Calculated properties

* AlSCl (space group C2/m), tellurium-on-sulfur substitution, 1 in 12: rev-vdW-DF2 calculated maximum gap around the Fermi energy 3.384 eV, calculated HOMO-LUMO gap 3.384 eV